Simulation summary

compound; symmetry; case; method; remark; CQ(⁴³Ca) [MHz]; site spin magnetisation (Voronoi-cell integration) [electrons]
monoclinic zirconium oxide; P21/c, no. 14; calcium replacing zirconium paired with tantalum replacing zirconium, charge 0, spin 1/2, about C1 symmetry, nucleus: Ca with 7 O at 2.25 to 2.41 Å, part of the defect, 2.28 Å from the atom with the most spin; DD-PBE0 on HSE06 geometries; this charge is never the stable one; 1.54; -0.002